compound  symmetry  case  theory  remark  result
baddeleyite-type HfO2  -  substitutional Ca impurity at the Hf site next to a substitutional Ta impurity at the Hf site (CaHf–TaHf), charge -2, spin 1/2, about C1 symmetry, nucleus: Ta with 7 O at 1.96 to 2.26 Å, part of the defect and with the most spin  HSE06  transition-metal guests' couplings missed their lab check; the orbital term is left out, and may be large; the isotropic part lacks core polarization; in a test radical the isotropic part was over 25% off the all-electron value  anisotropic hf constant b(¹⁸¹Ta) (defined by A∥ = a + 2b) -71.3 MHz
MgO  #225  substitutional Tc impurity at the Mg site (TcMg), spin state with total moment 3 μB for defect charge +2 and 2 μB for defect charge +1  HISS  such values missed their lab check  full width at half maximum of the emission band at 0 K for hole capture at charge +1 0.75 eV
Sc_ad on free-standing ML 2H-MoSe2  -  -  HSE06  the same atoms are lower as another defect; the spin is unsure; may be a broken-symmetry spin state; such sites, shapes and spins missed their lab check  net magnetic moment from spin at q = 0 1 μ_B
InP  P63mc  wurtzite structure, in shear on (0001) along [1-100], other stresses relaxed  r²SCAN  -  interatomic distance of the most elongated In-P neighbor pair at 0% applied shear strain 2.564 Å; interatomic distance of the most elongated In-P neighbor pair at 1.4% applied shear strain 2.564 Å; interatomic distance of the most elongated In-P neighbor pair at 3.5% applied shear strain 2.564 Å; interatomic distance of the most elongated In-P neighbor pair at 7% applied shear strain 2.568 Å; interatomic distance of the most elongated In-P neighbor pair at 10.5% applied shear strain 2.573 Å; interatomic distance of the most elongated In-P neighbor pair at 14% applied shear strain 2.582 Å
the reactant complex of the gas-phase protolysis Ta((CH3)3CN)(N(CH3)2)3 + CH3OH → Ta((CH3)3CN)(N(CH3)2)2(CH3O) + HN(CH3)2  -  singlet  ωB97M-V//ωB97X-D3(BJ)  not checked against measurements  H(298 K) − ΣH(free reactants, 298 K) -28.1 kJ mol⁻¹
the gas-phase dissociation Cr(C6H6)(CO)2⁻ → Cr(CO)2⁻ + C6H6  -  -  ωB97M-V//ωB97X-D3(BJ)  not checked against measurements; a ground state's spin is unsure; spin-contaminated  D(0 K) 2.03 eV
amorphous In-Zn oxide (In:Zn = 1:5)  -  In atom (with a share of the trapped electrons; neighbours O at 2.19, 2.22, 2.23 and 2.23 Å; nearest metal Zn at 3.05 Å; 2.12 Å from the defect) at an O vacancy (charge 0; the missing O was bonded to 1 In and 3 Zn; nearest metals In at 2.1 Å, Zn at 2.2 Å, Zn at 2.5 Å, Zn at 2.7 Å and Zn at 3.1 Å)  LAK on r²SCAN geometries  such values missed their lab check, which had only other elements; a learned potential made the glass; it may ionize in a larger cell  nuclear quadrupole interaction constant C_Q(¹¹⁵In) 76 MHz; η (EFG) 0.42
α-cristobalite SiO2(101) with 4.9 single silanols per nm²  -  band of the O-H stretch of weakly hydrogen-bonded OH bonded to Si (the highest in wavenumber of 3 such; 2 modes per cell) at the reacting site after the step Zr-O-H* + HfCl4 → Zr-O-HfCl3* + HCl (earlier: ZrCl4 binds at O-H and loses Cl as HCl, then H2O replaces the grafted group's Cl with OH, releasing HCl (three times)), 1.6 nm² cell  r²SCAN+rVV10  the product may have lower forms  mean bond distance of the stretching bonds 0.965 Å; k_∥ (Cartesian, interatomic, along the bond) 48.7 eV/Å²; length of the H···O hydrogen bond 2.58 Å
a-In–Ga–Zn–O with cation ratio In:Ga:Zn = 1:1:4  -  Ga atom (bonded to 4 O; 3.62 Å from the defect) at an O vacancy (charge 0; the missing O was bonded to 1 In and 3 Zn; nearest metals Zn at 1.5 Å, Zn at 1.6 Å, Zn at 1.6 Å, In at 2.4 Å and Zn at 3.6 Å)  r²SCAN  not checked against measurements; a learned potential made the glass; with the core hole its sign may differ  initial-state Ga 1s binding energy relative to the average for gallium in the defect-free film -0.16 eV; Ga 1s BE shift (initial state only, same atom, defective minus pristine) -0.03 eV
bond cleavage in adsorbed SiHN(CH3)2 yielding SiN(CH3)2* + H* on the Mo/Si termination of tetragonal MoSi2(110)  -  -  rev-vdW-DF2  -  stretched Si-H bond length in the TS geometry (bond breaking) 2.45 Å; magnitude of the TS imaginary frequency with the slab atoms held fixed 100 cm^-1; net Bader charge on the adsorbate in the activated complex -0.32 e; zero-point energy correction to the forward activation energy -0.08 eV
interstitial O near the interface of monoclinic HfO2(001) on amorphous SiO2  -  6.3 Å into the monoclinic HfO2 from interface 1, bonded to 3 Hf + 1 O at charge +2, bonded to 3 Hf at charge -2, Fermi level at the VBM of monoclinic HfO2, against O2 molecules  HSE06  one site in one model; the defect moves or rebonds away from this site; its depth differs with its charge; not checked against measurements  E_form(q = -2) 6.36 eV
tetragonal GeO2  -  substitutional Tc impurity at the Ge site (TcGe), charge +2, spin 1/2, about D2h symmetry, nucleus: Ge with 6 O at 1.84 to 1.92 Å, 2.96 Å from the atom with the most spin, mean of 2 alike  HSE06  -  nuclear quadrupole coupling constant C_Q of ⁷³Ge 11.6 MHz; quadrupole asymmetry parameter 0.37; spin-up minus spin-down electron count in the atom's Voronoi cell 0.017 electrons; spin-up minus spin-down s occupation in the atom's PAW sphere 0.010 electrons; p contribution to the site's PAW-sphere spin magnetisation 0.011 electrons; atomic d spin population ρ_d (PAW sphere) 0.002 electrons
amorphous In-Ga-O with In:Ga = 3:1  -  O atom (bonded to 1 In and 2 Ga; 3.66 Å from the defect) at an O vacancy holding two H (charge +2; as one H on metal and a hydroxyl; the missing O was bonded to 3 In and 1 Ga; nearest metals In at 2.1 Å, Ga at 2.2 Å, In at 2.2 Å, In at 2.5 Å and In at 3.4 Å)  r²SCAN  such values missed their lab check; a learned potential made the glass  ¹⁷O quadrupole coupling constant (C_Q) 5.07 MHz; η (EFG) 0.57
F_i in a-In-Ga-Zn-O (In:Ga:Zn = 1:1:2)  -  averaged over sites  HISS  a learned potential made the glass; not checked against measurements; a lower hop is often missed; one hop doesn't show how mobile it is  minimum hopping barrier E_b of F in charge state -1 1.11 eV
bromine-doped R3m InGaZnO4 with a dopant concentration of 3.1×10²¹ cm⁻³ (6.25% of the oxygen sites)  -  Ga and Zn each in their own layers, supercell of neutral dopants, 3m dopant site with 1 Ga and 3 Zn nearest neighbors, lattice constants from undoped r2SCAN, SOC not included  LAK on r²SCAN geometries  the same calculation in HSE06 missed its lab check; the structure may be peculiar to so small a cell; the mass is rough, as the band is strongly mixed  electron Drude effective mass 0.691 m_0; Drude plasma frequency 2.47 eV
reaction Al(N(CH3)2)(Cp)* → Al(Cp)* + N(CH3)2* on Al/Cu-terminated θ-CuAl2(101)  -  -  harmonic transition-state theory on RPBE//rev-vdW-DF2  -  log10 of the forward rate constant in s⁻¹ at 200 °C 10.0; log10 of the forward rate constant in s⁻¹ at 300 °C 10.5; log10 of the forward rate constant in s⁻¹ at 400 °C 10.9; log10(k_rev/s⁻¹) at 300 °C, per site at unit coverages 8.2
hydroxylated (0001) surface of α-Al2O3 with a bridging OH density of 15.3 nm⁻²  -  O atom (in CH3AlClO3; bonded to H and O; accepting an H bond from O, donating an H bond to Cl) of the adsorbed product of the step O-AlMeCl* + O3 → O-AlCl(CH2-OOOH)* (earlier: AlMe2Cl monomer binds at O-H and loses Me as CH4), at a coverage of 0.73/nm²  r²SCAN on r²SCAN+rVV10 geometries  the product may have lower forms  ground-state partial charge on O from Bader analysis -0.66 e
wurtzite GaN  #186  substitutional As impurity at the N site next to a substitutional P impurity at the N site (AsN–PN), charge +1, spin 1/2, about C1 symmetry, nucleus: P with 4 Ga at 2.23 to 2.28 Å, part of the defect, 3.0 Å from the atom with the most spin  r²SCAN on HSE06 geometries  -  spin-up minus spin-down electron count in the atom's Voronoi cell 0.242 electrons
vacancy on an O site near the interface of SiO2 with polar-face 4H-SiC (structure model 3)  -  3.2 Å into the amorphous SiO2 from interface 1, the Si face, (0001), of 4H-SiC against SiO2, at a site bonded to 2 Si, Fermi level at the VBM of 4H-SiC, against O2 molecules  HSE06  one site in one model; not checked against measurements  E_form(q = +2) 5.64 eV; E_form(q = +1) 6.39 eV; E_form(q = 0) 5.64 eV; E_form(q = -1) 11.31 eV; E_form(q = -2) 14.88 eV
Si2CN4  Aea2  Au on C's site  DD-RSH-CAM  -  minimum Au–N interatomic distance in charge state -3 2.01 Å; gold displacement from the lattice site in the -3 charge state 0.82 Å
wurtzite AlN  #186  substitutional Hf impurity at the Al site next to a vacancy on the N sublattice (HfAl–VN), charge 0, spin 1, about Cs symmetry, nucleus: Al with 4 N at 1.87 to 1.90 Å, 5.31 Å from the atom with the most spin, mean of 2 alike  HSE06  -  quadrupole coupling constant C_Q(²⁷Al) 1.92 MHz; quadrupole asymmetry parameter 0.36; spin-up minus spin-down electron count in the atom's Voronoi cell 0.009 electrons; spin-up minus spin-down s occupation in the atom's PAW sphere 0.003 electrons; p contribution to the site's PAW-sphere spin magnetisation 0.004 electrons; atomic d spin population ρ_d (PAW sphere) 0.001 electrons
wurtzite AlN(0001) capacitor with shorted MoSi2(110) electrodes  -  8 cation planes thick, tetragonal MoSi2 strained to fit the film, abrupt single-domain model, polarized from bottom to top, with one N vacancy in the outermost layer at the bottom interface, one per 75 Å², neutral cell, planes counted from the interface that the polarization points away from  r²SCAN+rVV10  not checked against measurements; an electrode reconstructed  local cation–anion polar displacement normal to the interface at cation plane 1 0.56 Å; local cation–anion polar displacement normal to the interface at cation plane 2 0.59 Å; local cation–anion polar displacement normal to the interface at cation plane 3 0.59 Å; local cation–anion polar displacement normal to the interface at cation plane 4 0.59 Å; local cation–anion polar displacement normal to the interface at cation plane 5 0.59 Å; local cation–anion polar displacement normal to the interface at cation plane 6 0.59 Å
dissociation of adsorbed N2H4 into 2 NH2* on Rh(111) precovered with 1.9 EtCp nm⁻²  -  in-plane cell area 1.57 nm²  harmonic transition-state theory on optB88-vdW//rev-vdW-DF2  the same calculation in rev-vdW-DF2 missed its lab check on clean surfaces' barriers  log10 of the forward rate constant in s⁻¹ at 200 °C 8.3; log10 of the forward rate constant in s⁻¹ at 300 °C 8.9; log10 of the forward rate constant in s⁻¹ at 400 °C 9.4; log10(k_rev/s⁻¹) at 300 °C, per site at unit coverages -1.5
β-Si3N4(0001) surface terminated with 6.0 NH2 and 6.0 NH per nm²  -  band of the antisymmetric N-C stretch of CH3 bonded to N (mixed with the rock of CH3 bonded to N; 2 modes per cell) at the reacting site after the step N-H* + HfCp(NMe2)3 → N-Hf(C5H5)(NMe2)2* + HNMe2, in-plane cell area of 1.5 nm²  PBEsol  such values missed their lab check in r2SCAN+rVV10; the product may have lower forms  intensity-weighted band center in the harmonic approximation 1161 cm^-1